DFT results

Compound	Space group	Theory	Modulus of rigidity (G) [GPa]	Elastic modulus [GPa]
HfIrGa2	Cmcm	DFT-r2SCAN	63	168
Mo4Ni3Ga2	I4/mmm	DFT-PBE	63	169
CsMnAu5Zn2	P1	DFT-r2SCAN	19	51
KRu2P2	I4/mmm	DFT-r2SCAN	35	86
Ce2AsO2	P63/mmc	DFT-r2SCAN	57	147
ZnWTeO6	I222	DFT-r2SCAN	16.6	43
LiBa2CuF6	Fm-3m	DFT-r2SCAN	22	59
AgCrSe2	R3m	DFT-r2SCAN	26	69